First-principles data

orthorhombic MgCuZn (Imma) was studied in MACE-MPA-0 (machine-learned potential), where its mean atomic volume equals 15.4 Å³/atom.
cubic Zr₃VO (Pm3̄m) was studied in PBEsol, where its density of electronic states g(E) within roughly 0.2 eV on either side of the Fermi level equals 0.871 states/eV per atom.